Computed values

Crystal; System; Functional; Remark; Result
atomic Cl adsorbed on α-quartz SiO2(0001) with 9.7 F per nm²; adsorbate density 0.70 nm^-2; r2SCAN+rVV10; -; "net Bader charge of the adsorbate 0.01 e; shift in the local vacuum level above the surface upon adsorption -0.02 eV; absolute value of the Hirshfeld magnetic moment on the adsorbate 0.97 Bohr magnetons"
MoCl on N/Mo(110) at an N precoverage of 7.1 atoms/nm²; simulation cell of 1.12 nm² in the surface plane; optB88-vdW//rev-vdW-DF2; the same calculation in rev-vdW-DF2 missed its lab check on clean surfaces; "reaction energy of formation from solid molybdenum, gaseous HCl and gaseous H2 -1.08 eV; shift in adsorption energy vs. the clean surface (positive if weaker) -0.22 eV"
amorphous Si3N4 with surface densities of 4.3 NH2 and 4.3 NH per nm²; "reaction N-H* + RuCp2 → N-Ru(C5H5)* + CpH (RuCp2 = bis(cyclopentadienyl)ruthenium) at a full inhibitor layer of acetylacetone (enol) (bound by Hacac + NH2* → C5H7O2* + NH3; 3.4 per nm²), less one molecule per cell,, lateral cell area: 1.16 nm²"; r2SCAN+rVV10; "not checked against measurements; its edge-sharing tetrahedra may be unusually reactive; one patch of a glass that a learned potential made; the slab has a lower form"; "TS energy relative to separated reactants 2.95 eV; activation barrier from the adsorbed state 3.69 eV; change in transition-state energy due to the inhibitor (inhibited − uninhibited, most favorable site on each) 1.19 eV; E(adsorbed products) − E(separated reactants) 2.36 eV; reaction energy from the separated reactants to the separated products 2.69 eV"
gas-phase reaction Fe(chd)(CO)3 → Fe(chd)(CO)2 + CO; chd: 1,3-cyclohexadiene; CCSD(T)//PBE0-D3(BJ); "a ground state's spin is unsure; a large T1 diagnostic"; bond dissociation enthalpy at 298 K 184.5 kJ/mol
gaseous HfCl(NH2); name: amidochlorohafnium; CCSD(T)//ωB97X-D3(BJ); not checked against measurements; VDE of the anion 0.81 eV
gaseous AlCl⁺; doublet, cation of: aluminium monochloride; ωB97X-D3(BJ); -; "Al partial atomic charge (Hirshfeld) 0.99 e; Cl partial atomic charge (Hirshfeld) 0.01 e; Hirshfeld spin population on the Al atom 0.85; Hirshfeld spin population on the Cl atom 0.15"
alpha-Al2O3; C-on-Al substitution neighboring a Zr-on-Al substitution, charge +2, C3 symmetry, local vibrational mode: the 2nd highest of 2, mostly of atoms other than the defect's C; r2SCAN; its lab check passed, but had no case like this; harmonic wavenumber 1048 cm-1
an isolated pair of neutral S and Sr atoms; lowest electronic state found, spin-unrestricted; scalar-relativistic ωB97M-V; unlike r2SCAN's; "net number of unpaired spins at a separation of 1.2 Å 0.00; net number of unpaired spins at a separation of 1.4 Å 0.00"